Simulation summary

| compound | space group | functional | result |
|---|---|---|---|
| BaAu | Pm-3m | r²SCAN | ωp 5.42 eV; root-mean-square Fermi velocity 6.65 ×10⁵ m/s; ρλ 11.6 ×10⁻¹⁶ Ω m² |
| ZrZn₇ | P4/mmm | r²SCAN | ωp 5.51 eV; root-mean-square Fermi velocity 7.88 ×10⁵ m/s; ρλ 13.9 ×10⁻¹⁶ Ω m²; minimum plasma energy ħω_p 4.57 eV; ħω_p (max) 5.92 eV; best-axis ρλ 12.2 ×10⁻¹⁶ Ω m² |